rhombohedral PoSe2 (No. 166) / LDA (remark: doubtful: the gap is so narrow that the bands may be crossed or inverted) / computed minimum vertical band gap: 0.141 eV